Calculated properties

Task: estimate the HSE06@PBE result for a (11-20)-oriented surface of Bi2O6Sr in No. 162 (5.6 Å thick).
Answer: IP 8.42 eV

Task: estimate the DFT (PBEsol) result for substitutional germanium on the tin site (Ge_Sn) (site 4 of 5) in AuCu6Sn5 in No. 6 (site fraction 1/10).
Answer: substitution energy 0.05 eV

Q: What does DD-RSH-CAM give for AuHgKS2 in No. 2?
A: The calculated largest Eg near the Fermi energy is 3.138 eV and the calculated energy gap between occupied and unoccupied states is 3.138 eV.

Task: estimate the HSE06 hybrid DFT result for a (100)-oriented surface of CuK2NbS4 in No. 70 (5.5 Å thick).
Answer: IP 4.50 eV

Q: What does DFT (PBEsol) give for a (110)-oriented surface of CuLaRhY in No. 216 (9.9 Å thick)?
A: The work function Φ is 2.84 eV.

Task: estimate the HSE06 hybrid DFT result for a (100)-oriented surface of BiS4Sr3 in No. 139 (15.0 Å thick).
Answer: calculated bandgap energy 0.00 eV

Q: What does r2SCAN+D3(BJ) give for SrRuIrO6 in P312 (remark: doubtful)?
A: The maximum local spin moment is 1.428 μB.

Task: estimate the r2SCAN meta-GGA result for a (001)-oriented surface of arsenopyrite-type rhodium diantimonide (6.0 Å thick).
Answer: surface formation energy 0.72 J/m^2

Q: What does DFT (PBEsol) give for HgZn2SSe2 in Imm2?
A: The direction-averaged hole mass mh (harmonic mean) is 0.124 m_0, the arithmetic mean of the Voigt and Reuss shear moduli is 23.55 GPa, the polycrystalline Young's modulus (Hill) is 62.89 GPa, the VRH Poisson's ratio is 0.335 and the polycrystalline P-wave velocity is 3.913 km s⁻¹.

Task: estimate the optB88-vdW result for AlMo2W in No. 123.
Answer: cell volume per atom 15.7 Å³/atom

Task: estimate the SevenNet-l3i5 (machine-learned potential) result for a (100)-oriented surface of Ge2LaNiRu in No. 119 (12.2 Å thick).
Answer: surface formation energy 1.12 J/m^2

Task: estimate the r2SCAN meta-GGA result for GeLaZn in No. 63.
Answer: Debye temperature (elastic) 342.7 K

Q: What does optPBE-vdW give for Ni3P4PdTi2Zr in No. 6?
A: The electronic density of states near the Fermi level (within about 0.4 eV) is 0.454 states/eV per atom.

Task: estimate the DFT (PBEsol) result for a thin (0001)-oriented layer of EuHg3 (approximately 8 Å thick) (remark: not the ground state).
Answer: work function Φ 3.76 eV

Task: estimate the DFT (PBEsol) result for a (100)-oriented surface of Ge2IrLaMg in No. 119 (6.2 Å thick).
Answer: calculated bandgap energy 0.00 eV

Q: What does DFT (PBEsol) give for a freestanding sheet of Bi2S3Sb2Te3?
A: The CBM depth below vacuum is 4.68 eV.